Simulation summary

We ran PBEsol on RbLaS2(11-20) surface (R-3m) (8.5 Å film) and found that its surface energy is 0.63 J/m2.

When Ba3AlSb2SO8 (Cm) (middle pair) is calculated with r²SCAN (remark: doubtful: the cells may differ in a second way, such as a distortion that only some of them made, so their differences needn't come from the stated change), the interaction energy of the pair (negative for attraction) is -1.513 eV.

When InAl$_2$PSb$_2$ (P3m1) is calculated with r²SCAN, the lattice constant a is 4.281 Å and the lattice constant c is 10.61 Å.

When the (001) facet of NaP (P2$_1$2$_1$2$_1$) (d$_{slab}$ = 5.0 Å) is calculated with PBEsol, the ionization energy is 2.81 eV.